DFT results

Within hybrid DFT (HSE06), AuAlSe2 (I-42d) is found to have a theoretical smallest direct gap of 1.160 eV.